DFT-PBEsol gives Nb3TaC2N2 (space group P-6m2, #187) a formation energy per atom of -1.0 eV per atom.

DFT (LDA) predicts that PbCo2Mn (space group Fm-3m, #225) has a formation energy per atom of 0.3 eV per atom.